DFT results

* CdZnSe2 (Pmc21): r2SCAN calculated density 5.434 g/cm^3, ⟨dNN⟩ 2.504 Å, a 4.141 Å, length of lattice vector b 7.252 Å, lattice parameter c 6.833 Å, ⟨d⟩ from the Se site to its 4 NNs 2.557 Å
* CsZnBiBr₆ (P312): r2SCAN calculated density 4.088 g/cm^3, ⟨dNN⟩ 2.776 Å, a 7.124 Å, lattice parameter c 8.195 Å, ⟨d⟩ from the Zn site to its 6 NNs 2.638 Å
* NaCa₂AsO (P4/mmm): HSE06 calculated density 3.302 g/cm^3, ⟨dNN⟩ 2.473 Å, a 4.680 Å, lattice parameter c 4.455 Å, ⟨d⟩ from the As site to its 12 NNs 3.257 Å
* LaAgSi (I4₁md): r2SCAN calculated density 6.379 g/cm^3, ⟨dNN⟩ 2.775 Å, a 4.323 Å, lattice parameter c 15.31 Å, ⟨d⟩ from the Ag site to its 3 NNs 2.524 Å
* Na₂CdSnTe₄ (I4̄): r2SCAN calculated density 4.260 g/cm^3, ⟨dNN⟩ 2.859 Å, a 7.236 Å, lattice parameter c 11.73 Å, ⟨d⟩ from the Cd site to its 4 NNs 2.832 Å
* LiSrAs (P6̄m2): PBEsol calculated density 3.987 g/cm^3, ⟨dNN⟩ 2.781 Å, a 4.363 Å, lattice parameter c 4.281 Å, ⟨d⟩ from the Sr site to its 12 NNs 3.306 Å
* FeSi₂ (iron disilicide) (Fm3̄m), +2.4% (001) biaxial strain: r2SCAN calculated density 4.807 g/cm^3, ⟨dNN⟩ 2.327 Å, min. Si–1NN distance 2.327 Å, maximum first-shell bond length around silicon 2.327 Å, out-of-plane strain normal to (001) -3.241 %; vs observed: unstrained FeSi2 (Cmce): density 4.74 g/cm³
* In₂Al₂As₃N (Amm2): r2SCAN calculated density 4.982 g/cm^3, ⟨dNN⟩ 2.267 Å, a 4.012 Å, length of lattice vector b 7.856 Å, lattice parameter c 11.05 Å, ⟨d⟩ from the N site to its 4 NNs 2.166 Å
* NaSc₂NbO₆ (R3): r2SCAN calculated density 4.149 g/cm^3, ⟨dNN⟩ 2.021 Å, a 5.380 Å, lattice parameter c 14.46 Å, mean nearest-neighbour (NN) distance of scandium for a coordination number of 6 2.127 Å
* TiNbSn2As2 (P4mm): r2SCAN calculated density 7.338 g/cm^3, ⟨dNN⟩ 2.685 Å, a 3.833 Å, lattice parameter c 8.132 Å, ⟨d⟩ from the Sn site to its 8 NNs 2.849 Å
* LiGeNO (Pmmn): r2SCAN calculated density 5.255 g/cm^3, ⟨dNN⟩ 1.975 Å, a 2.874 Å, length of lattice vector b 4.019 Å, lattice parameter c 5.996 Å, ⟨d⟩ from the Ge site to its 6 NNs 1.982 Å
* Nb₆Mo₅W (Imm2): r2SCAN calculated density 10.15 g/cm^3, ⟨dNN⟩ 2.778 Å, a 4.553 Å, length of lattice vector b 13.63 Å, lattice parameter c 6.439 Å, mean nearest-neighbour (NN) distance of tungsten for a coordination number of 8 2.788 Å